Calculated properties

PBEsol predicts that HfAu4Ag [C2/m, #12] has a heat of formation of -0.3 eV/atom.
revTPSS predicts that BeGeN2 [I-42d] (remark: doubtful: it includes the strain energy of another functional's geometry) has a heat of formation of -0.6 eV/atom.
PET-OMAD-S (machine-learned potential) gives Sr2CaSbBr3 [P4/mmm, #123] a heat of formation of -1.8 eV/atom.
PET-OMat-S (machine-learned potential) predicts that HfPdGe [F-43m] has a heat of formation of -0.7 eV/atom.
PBEsol gives Ce3Ni2O6 [I4/mmm, #139] a heat of formation of -2.6 eV/atom.
HSE06 predicts that La3Sc2P4As [Immm, #71] has a heat of formation of -1.6 eV/atom.
PBEsol predicts that Rb2VI3F [Immm] has a heat of formation of -1.5 eV/atom.
r2SCAN predicts that ordered Ta0.5Nb0.5Co3 [P4/mmm, #123] has a heat of formation of 0.0 eV/atom.
PBEsol gives CsKS2 [Imm2] a heat of formation of -1.0 eV/atom.
PBEsol gives ScGaAlN3 [P3m1, #156] a heat of formation of -1.2 eV/atom.
PBEsol gives InGaZnO4 [Imma, #74] a heat of formation of -1.7 eV/atom.
MS1 predicts that ZrInZn2 [I-4m2, #119] has a heat of formation of -0.1 eV/atom.
LDA gives VTiMo2Te8 [Pmm2, #25] (remark: doubtful: it includes the strain energy of another functional's geometry) a heat of formation of -0.3 eV/atom.
optB88-vdW gives Ag2Cu3 [R-3m, #166] a heat of formation of 0.2 eV/atom.
HSE06 predicts that ordered FrMnBr2.5Cl0.5 [Amm2, #38] (remark: not the ground state) has a heat of formation of -1.7 eV/atom.
LDA predicts that ZrMoSi6 [P4/mmm, #123] (remark: doubtful: it includes the strain energy of another functional's geometry) has a heat of formation of -0.1 eV/atom.
optB88-vdW predicts that ordered Zn0.5Cd0.5Br2 [P2221, #17] has a heat of formation of -1.2 eV/atom.
HSE06 predicts that ordered K0.5Na0.5F [R-3m, #166] (remark: doubtful: it includes the strain energy of another functional's geometry) has a heat of formation of -2.5 eV/atom.
OFR2 predicts that CaCu2GeSi [I4mm, #107] (remark: doubtful: it includes the strain energy of another functional's geometry) has a heat of formation of -0.4 eV/atom.
HSE06 predicts that Zr2SbS [R3m, #160] has a heat of formation of -1.2 eV/atom.
r2SCAN gives ZrCuGeSi [P4/nmm] a heat of formation of -0.5 eV/atom.
r2SCAN+rVV10 predicts that CoAlSi [F-43m, #216] has a heat of formation of -0.3 eV/atom.
r2SCAN+rVV10 predicts that Ca2Zr2PbGeO10 [P1, #1] (remark: doubtful: it includes the strain energy of another functional's geometry) has a heat of formation of -2.8 eV/atom.
PBEsol predicts that BaSbAs [Amm2, #38] has a heat of formation of -0.8 eV/atom.